Simulation summary

Q: What does hybrid DFT (HSE06) give for C incorporated on the As sublattice (C_As) in cubic Ca3AsCl3 (Pm-3m)?
A: The transition level above valence band (+1/0) is 0.35 eV, the transition level below conduction band (+1/0) is 2.38 eV, the transition level above valence band (0/-1) is 1.16 eV and the transition level below conduction band (0/-1) is 1.57 eV.

Task: estimate the r2SCAN with HSE06 band edges result for Ce incorporated on the Ga sublattice (Ce_Ga) in beta-gallium(III) selenide (site 4a at 0.03 0.25 0.5).
Answer: transition level above valence band (+1/0) 0.49 eV and transition level below conduction band (+1/0) 1.62 eV

Task: estimate the hybrid DFT (HSE06) result for Al incorporated on the Zn sublattice (Al_Zn) in orthorhombic Ba2ZnSb2 (Ibam).
Answer: transition level above valence band (+1/0) 0.77 eV and transition level below conduction band (+1/0) 0.03 eV

Q: What does hybrid DFT (HSE06) give for Sr incorporated on the Zr sublattice neighboring Ge incorporated on the Zr sublattice (Sr_Zr–Ge_Zr) in m-zirconium dioxide (remark: the host may rearrange around Ge_Zr–Sr_Zr(+1); a lower state of Ge_Zr–Sr_Zr(+1) may be missing; the host may rearrange around Ge_Zr–Sr_Zr(0))?
A: The transition level above valence band (+1/0) is 0.49 eV and the transition level below conduction band (+1/0) is 4.71 eV.

Task: estimate the DFT (r2SCAN) result for a Si monovacancy (V_Si) in sinoite (disilicon dinitride oxide) (remark: the host may rearrange around v_Si(-2); v_Si can rearrange into a lower defect).
Answer: transition level above valence band (0/-2) 1.94 eV

Task: estimate the hybrid DFT (HSE06) result for interstitial Se in TlCuThSe3 (Cmcm) (remark: further charges may be stable).
Answer: transition level above valence band (0/-2) 1.87 eV and transition level below conduction band (0/-2) 0.38 eV

Q: What does hybrid DFT (HSE06) give for a vacancy of O next to interstitial H in Cu2O (Pn-3m) (remark: the atom fills the vacancy)?
A: The transition level above valence band (+1/-1) is 1.31 eV and the transition level below conduction band (+1/-1) is 0.72 eV.

Q: What does r2SCAN+rVV10 with HSE06 band edges give for O incorporated on the As sublattice (O_As) in tetragonal K2Mg2AsP (P4mm)?
A: The transition level above valence band (+1/0) is 1.67 eV and the transition level below conduction band (+1/0) is 0.60 eV.

Q: What does hybrid DFT (HSE06) give for the Te self-interstitial (Te_i) in trigonal BaPdTeO6 (P312) (remark: further charges may be stable)?
A: The transition level above valence band (+4/+3) is 0.97 eV, the transition level below conduction band (+4/+3) is 2.35 eV, the transition level above valence band (+3/+2) is 1.04 eV, the transition level below conduction band (+3/+2) is 2.27 eV, the transition level above valence band (+2/+1) is 1.65 eV and the transition level below conduction band (+2/+1) is 1.67 eV.

Q: What does r2SCAN with HSE06 band edges give for Si on Al's site in La2ScAlO6 (P21/c) (remark: further charges may be stable)?
A: The transition level above valence band (+1/0) is 5.03 eV and the transition level below conduction band (+1/0) is 0.88 eV.

Q: What does hybrid DFT (HSE06) give for Tm incorporated on the Ba sublattice (Tm_Ba) in monoclinic Ba3As2P4O16 (C2/c) (site 4e at 0 0.03 0.25) (remark: 4f levels left out)?
A: The transition level above valence band (-2/-3) is 4.17 eV and the transition level below conduction band (-2/-3) is 1.99 eV.

Task: estimate the hybrid DFT (HSE06) result for O incorporated on the Br sublattice (O_Br) in β-zirconium nitride bromide (remark: further charges may be stable).
Answer: transition level above valence band (+1/-1) 0.23 eV and transition level below conduction band (+1/-1) 2.14 eV

Q: What does DFT (r2SCAN) give for an O monovacancy neighboring F incorporated on the O sublattice (V_O–F_O) in alpha-quartz silica (remark: F_O–v_O(+3) may not be converged)?
A: The transition level above valence band (+3/+1) is 1.07 eV.

Q: What does hybrid DFT (HSE06) give for N incorporated on the Se sublattice (N_Se) in monoclinic Si2Se3S (Cm) (site 2a at 0.37 0 0.09) (remark: further charges may be stable)?
A: The transition level above valence band (0/-1) is 0.89 eV and the transition level below conduction band (0/-1) is 2.00 eV.

Q: What does DD-RSH-CAM give for F incorporated on the O sublattice (F_O) in orthorhombic auric oxide (Fdd2) (site 8a at 0 0 0.06)?
A: The transition level above valence band (+1/0) is 1.83 eV, the transition level below conduction band (+1/0) is 1.25 eV, the transition level above valence band (0/-1) is 2.27 eV and the transition level below conduction band (0/-1) is 0.81 eV.

Q: What does hybrid DFT (HSE06) give for the Mn interstitial neighboring a substitutional B dopant (Mn_i–B_Si) in silicon?
A: The transition level above valence band (+1/0) is 0.78 eV and the transition level below conduction band (+1/0) is 0.36 eV.